Simulation summary

At the DFT-r2SCAN level, tetragonal Ta-V-Ru compound Ta2VRu (space group P4/mmm, no. 123) shows a tantalum 5d occupation number per atom of 3.9, an occupied Ta 5d band center relative to the Fermi level of -2.53 eV, a vanadium 3d occupation number per atom of 4.0, an occupied V 3d band center relative to the Fermi level of -1.36 eV, a ruthenium 4d occupation number per atom of 7.2 and an occupied Ru 4d band center relative to the Fermi level of -3.36 eV.
At the DFT-r2SCAN level, Mn3Rh4Ga (space group I4/mmm) shows a manganese 3d occupation number per atom of 5.5, an occupied Mn 3d band center relative to the Fermi level of -2.83 eV, a rhodium 4d occupation number per atom of 8.5, an occupied Rh 4d band center relative to the Fermi level of -2.65 eV, a gallium 4s occupation number per atom of 1.2 and an occupied Ga 4s band center relative to the Fermi level of -7.29 eV.
At the r2SCAN+rVV10 level, monoclinic potassium copper uranium telluride (K2Cu2UTe4) (space group C2/m, no. 12) shows a potassium 3p occupation number per atom of 6.0, an occupied K 3p band center relative to the Fermi level of -14.90 eV, a copper 3d occupation number per atom of 9.8, an occupied Cu 3d band center relative to the Fermi level of -2.57 eV, a uranium 6d occupation number per atom of 2.5 and a uranium 5f occupation number per atom of 3.0.
According to DFT-r2SCAN, La2ScPd4Sn3 (space group P-4m2) has a palladium 4d occupation number per atom of 9.3, an occupied Pd 4d band center relative to the Fermi level of -3.37 eV, a tin 5s occupation number per atom of 1.4, an occupied Sn 5s band center relative to the Fermi level of -7.74 eV, a tin 5p occupation number per atom of 2.9 and an occupied Sn 5p band center relative to the Fermi level of -2.64 eV.
At the DFT-r2SCAN level, monoclinic nickel platinum phosphide (Ni8PtP2) (space group Cm, no. 8) shows a nickel 3d occupation number per atom of 8.9, an occupied Ni 3d band center relative to the Fermi level of -2.04 eV, a platinum 5d occupation number per atom of 9.1, an occupied Pt 5d band center relative to the Fermi level of -3.62 eV, a phosphorus 3p occupation number per atom of 3.7 and an occupied P 3p band center relative to the Fermi level of -5.90 eV.
According to DFT-r2SCAN, hexagonal Sc-Ga-Al compound Sc6Ga2Al (space group P-62m, no. 189) has an aluminum 3p occupation number per atom of 2.8 and an occupied Al 3p band center relative to the Fermi level of -1.87 eV.
According to r2SCAN+rVV10, Sr2InSbP (space group P21/m) has an indium 5s occupation number per atom of 1.3, an occupied In 5s band center relative to the Fermi level of -5.91 eV, an indium 5p occupation number per atom of 2.1, an antimony 5s occupation number per atom of 1.7, an occupied Sb 5s band center relative to the Fermi level of -9.13 eV and an antimony 5p occupation number per atom of 4.2.
According to DFT-r2SCAN, trigonal La3N2S (space group P-3m1, no. 164) has a sulfur 3p occupation number per atom of 4.6 and an occupied S 3p band center relative to the Fermi level of -4.08 eV.